DFT results

Ba2LaSbS6 [Fm-3m, No. 225] by DFT (LDA) → ΔH_f -1.45 eV per atom
MgCdCo4O6 [P3m1], +0.75% biaxial strain in the (0001) plane by DFT-PBE → out-of-plane strain ε_⊥ for the (0001) orientation -0.713 %
K3Au3Sb2 [R-3m, No. 166], +0.75% uniaxial strain along [0001] by DFT-PBE → lowest zone-centre optic mode frequency (negative when imaginary) 27.76 cm^-1
ordered Mg0.4Zn0.6Te [Imm2, No. 44] by DFT-PBEsol → cell length a 4.369 Å, lattice parameter b 21.92 Å, lattice constant c 6.249 Å, theoretical density 4.898 g/cc, mean nearest-neighbour distance 2.658 Å
Hf2Si2SeS [P4mm, No. 99], +1% uniaxial strain along [001] by MACE-MPA-0 (machine-learned potential) → V/N 17.4 Å^3/atom
PtFe3 [P4/mmm] by rSCAN (remark: doubtful) → avg. Fermi velocity v_F 3.156 10⁵ m/s
Sn2PbSi [Pmm2, No. 25] by LAK → V/N 34.8 Å^3/atom
SnGe7Se8 [Cm], -1% uniaxial strain along [100] by rev-vdW-DF2 → V/N 23.9 Å^3/atom